1. GdPtSn (P-62m): r2SCAN average atomic basin volume of gadolinium from Bader analysis 17.3 Å^3, average atomic basin volume of platinum from Bader analysis 26.4 Å^3, average atomic basin volume of tin from Bader analysis 22.4 Å^3
2. monoclinic Pd$_2$CuGa$_8$ (C2/m): r2SCAN optical reflectivity R at 450 nm 70 %, optical reflectivity R at 550 nm 69 %, optical reflectivity R at 633 nm 70 %, optical reflectivity R at 650 nm 69 %
3. Ba2ThPuO6 (I4/m): HSE06 calculated min. direct gap 3.72 eV
4. tetragonal Cr$_3$FeIr$_{12}$ (P4/mmm): r2SCAN magnetic moment on the iron atom -3.21 μ_B
5. orthorhombic Sc$_6$Rh$_5$Ga (Immm): r2SCAN distance between the nearest scandium and rhodium atoms 2.77 Å, distance between the nearest scandium and gallium atoms 2.82 Å
6. La5As4Se (C2/m): r²SCAN+rVV10 N_5d(E$_F$) of La in states/(eV·La atom) 0.36, N_4f(E$_F$) of La in states/(eV·La atom) 0.047, N_4s(E$_F$) of As in states/(eV·As atom) 0.001, N_4p(E$_F$) of As in states/(eV·As atom) 0.060, N_4p(E$_F$) of Se in states/(eV·Se atom) 0.036
7. triclinic NiMn$_2$SnO$_6$ (P1): r²SCAN+U elastic constant C$_{11}$ 305 GPa, elastic constant C$_{12}$ 149 GPa, elastic constant C$_{13}$ 120 GPa, elastic constant C$_{22}$ 287 GPa, elastic constant C$_{23}$ 126 GPa, elastic constant C$_{33}$ 270 GPa
8. tetragonal LiThAsO (P4/nmm): r²SCAN + spin-orbit coupling spin-orbit-induced spin splitting in the valence band 0.00 meV, spin-splitting parameter α of the valence band 0.00 eV Å, energy separation of the spin-split conduction bands 0.00 meV, k-linear conduction-band spin-splitting coefficient 0.00 eV Å
9. tetragonal RbAc$_5$Se$_8$ (I$\bar{4}$): r²SCAN+rVV10 V$_{zz}$(Rb) 1.61 ×10²¹ V/m², (V$_{xx}$ − V$_{yy}$)/V$_{zz}$ at the Rb site 0.00, modulus of the rubidium nuclear quadrupole coupling e²Qq/h 5.20 MHz, frequency of the uppermost Rb NQR line 2.60 MHz
10. triclinic C$_{16}$H$_{23}$N$_3$O$_6$ (P1): r²SCAN+rVV10 electron occupation of the 2p subshell per carbon atom 2.6, occupied C 2p band center relative to the valence band maximum -5.54 eV, electron occupation of the 1s subshell per hydrogen atom 0.6, occupied H 1s band center relative to the valence band maximum -5.83 eV, electron occupation of the 2p subshell per oxygen atom 4.5, occupied O 2p band center relative to the valence band maximum -4.43 eV
11. Rb2Y2PaS6 (C2/m): r²SCAN+rVV10 V$_{zz}$(Rb) -5.37 ×10²¹ V/m², (V$_{xx}$ − V$_{yy}$)/V$_{zz}$ at the Rb site 0.06, modulus of the rubidium nuclear quadrupole coupling e²Qq/h 17.3 MHz, frequency of the uppermost Rb NQR line 8.67 MHz, V$_{zz}$(Y) 2.56 ×10²¹ V/m², (V$_{xx}$ − V$_{yy}$)/V$_{zz}$ at the Y site 0.14
12. tetragonal Fr$_4$CrPo$_4$ (I$\bar{4}$2m): r²SCAN+rVV10 distance between the nearest chromium and polonium atoms 2.66 Å, distance between the nearest francium and polonium atoms 3.98 Å
13. monoclinic potassium dimolybdate (C2/m): HSE06 calculated band gap 5.5 eV
14. monoclinic C$_{20}$H$_{15}$BrO$_3$S (P2$_1$): r²SCAN+rVV10 V$_{zz}$(S) 18.1 ×10²¹ V/m², (V$_{xx}$ − V$_{yy}$)/V$_{zz}$ at the S site 0.88, modulus of the sulfur nuclear quadrupole coupling e²Qq/h 30.3 MHz, frequency of the uppermost S NQR line 17.0 MHz, V$_{zz}$(Br) 76.6 ×10²¹ V/m², (V$_{xx}$ − V$_{yy}$)/V$_{zz}$ at the Br site 0.12
15. cubic Ra$_2$LuIrO$_6$ (Fm$\bar{3}$m): r2SCAN ε′(633 nm) 6.3, ε$_2$ at 633 nm 1.5
16. orthorhombic LaCuS$_2$ (Pnma): r2SCAN calculated min. direct gap 1.93 eV